First-principles data

Within one-shot HSE06 on r²SCAN+rVV10 orbitals and geometries, a free-standing (001) film of 6 cation layers cut from monoclinic (P21/c) HfO2 (with 2 × (O replaced by 2 F) on each face per 26 Å² cell) (remark: not checked against measurements; the k-mesh can miss a band edge) is found to have an ionisation energy (mean of both faces) of 10.33 eV, an electron affinity (mean of both faces) of 4.42 eV and a calculated band gap (counting any surface states) of 5.9 eV.

Within HSE06 on r²SCAN+rVV10 geometries, an isolated slab with 4 metal-atom layers built from bulk non-polar Pbcn Hf0.5Zr0.5O2 in the (001) orientation (indices defined for lattice constants 5.0, 5.7, 5.2 Å, hafnium and zirconium occupying alternate planes, nothing adsorbed) (remark: not checked against measurements; the k-mesh can miss a band edge) is found to have an ionisation energy (mean of both faces) of 7.62 eV, an electron affinity (mean of both faces) of 2.55 eV and a calculated band gap (counting any surface states) of 5.1 eV.

Within one-shot HSE06 on r²SCAN+rVV10 orbitals and geometries, an unsupported (110) nanosheet comprising 8 cationic layers of orthorhombic Pca21-ZrO2 (2 by 1 cell, nothing adsorbed on either side, c is the polar direction) (remark: not checked against measurements; the k-mesh can miss a band edge) is found to have an ionisation energy (mean of both faces) of 6.58 eV, an electron affinity (mean of both faces) of 1.40 eV and a calculated band gap (counting any surface states) of 5.2 eV.